Computed values

SiGe9 (I-4m2), under uniaxial strain of -0.8% in the [110] direction | r2SCAN+rVV10 | calculated min. direct gap: 0.605 eV
Ta2Zr2GeSi (P4mm) | PET-MAD-S 1.6 (machine-learned potential) | stiffness matrix element C44: 43.79 GPa | Poisson's ratio (Voigt–Reuss–Hill average): 0.365
MgLa2TlN (P4/mmm) | r2SCAN+D3(BJ)-ATM+SOC | calculated E_gap: 0.00 eV
Ga2TaSbO8 (Cmmm) | DFT-r2SCAN | harmonic average of the effective mass of holes over crystal directions: 1.595 mₑ
LaAg2Pt3 (Cmmm) | BEEF-vdW | formation energy per atom: -0.54 eV/atom
ZnHfN2 (P3m1) | DFT-HSE06 | calculated E_gap: 3.39 eV
Ba2CaS3 (P-3m1) | DFT-r2SCAN | G_VRH: 28.75 GPa | E_Hill: 72.10 GPa | stiffness matrix element C11: 81.75 GPa | stiffness matrix element C12: 28.27 GPa | stiffness matrix element C13: 34.27 GPa
RbSeO4 (P-1), in the KSeO4 lattice | HISS | lowest ω_opt(Γ) (< 0 if imaginary): 45.24 cm^-1
CdSe (R3m) | PBEsol0 | calculated E_gap: 2.02 eV; vs expt.: CdSe (phase not stated): band gap = 1.7 eV (bulk macrocrystals)
AgCu5 (P-62m) | DFT-r2SCAN | D(E) averaged from about 0.2 eV below to about 0.2 eV above E_F: 0.301 states/eV per atom | free-carrier plasma energy averaged over all directions: 8.448 eV | in-plane Drude plasma frequency: 8.460 eV | Drude plasma frequency for light polarized along c: 8.424 eV | bulk resistivity × MFP, directional mean: 7.376 10⁻¹⁶ Ω m² | basal-plane ρλ: 7.159 10⁻¹⁶ Ω m²
BaRuP (P4/nmm) | r2SCAN+D3(BJ) | formation energy per atom: -0.97 eV/atom
Pt3Au5 (R-3m) | DFT (LDA) | calculated E_gap: 0.00 eV